amorphous InGaZnO4 (cooled at 270 K/ps), O atom (bonded to 2 In and 1 Ga; 3.09 Å from the defect) at an O vacancy (charge +2; the missing O was bonded to 2 In and 2 Zn; nearest metals In at 2.2 Å, In at 2.4 Å, Zn at 2.7 Å, Zn at 2.9 Å and Zn at 3.1 Å) by HSE06 on r2SCAN geometries (remark: such values missed their lab check; a learned potential made the glass) → C_Q(¹⁷O) 5.83 MHz
amorphous indium gallium zinc oxide with an atomic ratio of In:Ga:Zn = 5:1:3, O atom (bonded to 4 In; 3.99 Å from the defect) at an O vacancy holding two H (charge 0; as two H on metals; the missing O was bonded to 3 In and 1 Zn; nearest metals In at 1.9 Å, In at 2.5 Å, In at 2.5 Å, Zn at 2.6 Å and In at 3.6 Å) by HSE06 on r2SCAN geometries (remark: such values missed their lab check; a learned potential made the glass; the sign means little, as η is near 1) → C_Q(¹⁷O) 3.28 MHz